Computed values

We ran r2SCAN meta-GGA on magnesium cobalt titanium nitride (Mg5Co2Ti7N14) [No. 12] and found that its net spin moment is 0.0 μB per atom. When NaMg3Ga3Te8 [P-4] is calculated with r2SCAN meta-GGA, the net spin moment is 0.0 μB per atom. When sodium palladium titanium oxide (Na2PdTiO4) [No. 139] is calculated with r2SCAN+U (remark: the magnetic order is undecided), the net spin moment is 0.0 μB per atom. We ran HSEsol on calcium tin oxide (CaSn3O7) [No. 2] and found that its net spin moment is 0.0 μB per atom. When Zn16Mg16Te31S [No. 35] is calculated with HSEsol, the net spin moment is 0.0 μB per atom. When silver zinc gallium sulfide (AgZnGaS3) [No. 20] is calculated with HSE06 hybrid DFT, the net spin moment is 0.0 μB per atom. We ran r2SCAN meta-GGA on yttrium ruthenium arsenide (YRu2As2) [No. 139] and found that its net spin moment is 0.0 μB per atom. We ran r2SCAN meta-GGA on intermetallic WTc3 [No. 194] and found that its net spin moment is 0.0 μB per atom. We ran r2SCAN meta-GGA on Ag2CdSiO4 [Pc] and found that its net spin moment is 0.0 μB per atom. We ran rev-vdW-DF2 on intermetallic Ta2Bi [No. 129] and found that its net spin moment is 0.0 μB per atom. We ran r2SCAN meta-GGA on Zr4TaN5 [I4/mmm] and found that its net spin moment is 0.0 μB per atom. When platinum copper antimonide (Pt4Cu3Sb) [No. 139] is calculated with r2SCAN meta-GGA, the net spin moment is 0.0 μB per atom. When Tb2Fe2NiSi5 [Ibam] is calculated with r2SCAN meta-GGA (remark: 4f moments left out), the net spin moment is 0.0 μB per atom. We ran r2SCAN+rVV10 on Ba3MgIr2 [Fd-3m] (remark: the magnetic order is undecided) and found that its net spin moment is 0.2 μB per atom. When tantalum beryllium carbide (TaBe2C2) [No. 164] is calculated with r2SCAN meta-GGA, the net spin moment is 0.0 μB per atom. We ran r2SCAN meta-GGA on Al2Si2O7 [No. 14] and found that its net spin moment is 0.0 μB per atom. We ran r2SCAN meta-GGA on NiCoRh4O8 [F-43m] (remark: the magnetic order is undecided) and found that its net spin moment is 0.1 μB per atom. We ran r2SCAN meta-GGA on MgV6Cu7 [C2/m] and found that its net spin moment is 0.0 μB per atom. When Cd12Hg5GeSe6S12 [No. 1] is calculated with r2SCAN+rVV10, the net spin moment is 0.0 μB per atom. We ran r2SCAN+rVV10 on magnesium aluminum selenide (MgAl2Se4) [No. 82] and found that its net spin moment is 0.0 μB per atom. We ran r2SCAN+rVV10 on Li2CaMg2ON2 [R-3m] and found that its net spin moment is 0.0 μB per atom. When titanium molybdenum carbide (TiMoC2) [No. 187] is calculated with r2SCAN meta-GGA, the net spin moment is 0.0 μB per atom. We ran r2SCAN meta-GGA on α-Ga5Fe6 and found that its net spin moment is 1.3 μB per atom. We ran r2SCAN meta-GGA on Ga9Ti30CsC18O6 [No. 189] and found that its net spin moment is 0.0 μB per atom.